First-principles data

formula, space group, system, functional, remark, result, measured
ordered Hf₀.₇₅Zr₀.₂₅C, "Pmmm, No. 47", "neutral hafnium on the zirconium site (Hf_Zr), supercell size: 32 atoms", r²SCAN, doubtful, D(E) averaged from about 0.4 eV below to about 0.4 eV above E_F 0.125 states/eV per atom, -
iron palladium (FePd), "P6₃/mmc, No. 194", "(10-10) facet, 4.6 Å slab", PBEsol, -, D(E) averaged from about 0.2 eV below to about 0.2 eV above E_F 0.820 states/eV per atom; spin polarization near the Fermi level -61.17 %; maximum site-projected spin moment 2.880 Bohr magnetons, -
Zn₂AsBr, "R3m, No. 160", "sheet, 1L nanosheet", PBE+D3(BJ), -, E_form -0.28 eV atom⁻¹, -
ordered W₀.₅Mo₀.₅Te₂, "P2₁/m, No. 11", "neutral tellurium vacancy defect (Vac_Te) (site 2 of 4), supercell size: 24 atoms", rVV10, -, D(E) averaged from about 0.4 eV below to about 0.4 eV above E_F 0.387 states/eV per atom, -
rutile titanium dioxide, -, "(100) facet, 9.3 Å slab", PBE, -, surface energy per unit area 0.58 J m-2, "TiO2 (rutile, P42/mnm): mean surface energy 2.2 J/m² (calorimetry)"
Na₄SnO₃, "P1, No. 1", "neutral sodium vacancy defect (Vac_Na) (site 4 of 4), supercell size: 32 atoms", LDA, "doubtful: the moment doesn't fit the electron count, so bands are partly filled on this k-mesh", net μ_spin per cell 0.586 Bohr magnetons; maximum site-projected spin moment 0.065 Bohr magnetons, -
InSn, "P4/mmm, No. 123", "(110) facet, 11.7 Å slab", PBE, -, work function φ 4.00 eV, -
ordered Hf₀.₅Ti₀.₅IrSi₂, "Pm, No. 6", "zinc substitutional on silicon (Zn_Si) (site 4 of 4), (001) biaxial strain ε_∥ = +2% (ordered-cell indexing), 12.5% Zn", PBEsol, -, D(E) averaged from about 0.4 eV below to about 0.4 eV above E_F 0.505 states/eV per atom, -
Si₃C, "R3m, No. 160", "(11-20) facet, 8.2 Å slab", PBEsol, -, D(E) averaged from about 0.2 eV below to about 0.2 eV above E_F 0.292 states/eV per atom, -
PbSiCSn, "Pmm2, No. 25", -, rev-vdW-DF2, -, D(E) averaged from about 0.2 eV below to about 0.2 eV above E_F 0.295 states/eV per atom, -
H₂NiO₂, "P-3m1, No. 164", "neutral hydrogen vacancy defect (Vac_H), biaxial ε_∥ = +0.75% on (0001), 45 atoms/cell", PBEsol, -, calculated largest E_g near the Fermi energy 0.654 eV; calculated energy separation between the highest filled and lowest empty states 0.000 eV, "H2NiO2 (P-3m1): optical gap 3.7 eV (approximate, p-type, discharged electrode material, optical absorption)"
cuprite cuprous oxide, -, "(111) facet, 12.2 Å slab", PBE, doubtful: it includes the strain energy of another functional's geometry, surface energy per unit area 0.69 J m-2, -
ordered Hf₀.₂₅Ti₀.₇₅O₂, "P2/m, No. 10", "nitrogen substitutional on oxygen (N_O) (site 1 of 4), doped with 12.5% nitrogen", HSE06, -, calculated energy separation between the highest filled and lowest empty states 1.380 eV; net μ_spin per cell 1 Bohr magnetons; maximum site-projected spin moment 0.550 Bohr magnetons, -
Ca₂Mg₂HfScGe₄, "Amm2, No. 38", -, PBEsol, -, average volume per atom 20.6 Å³/atom, -
AlFe₃Co, "Cm, No. 8", -, EAM (force field), doubtful: the cell and its end members may not have kept one structure, mixing energy relative to Fe₄Co and Al₄Co in the I4/m structure -100.2 meV per atom, -
SrAgCoAs₂, "P4/nmm, No. 129", -, vdW-DF-C09, -, calculated electronic band gap 0.00 eV, -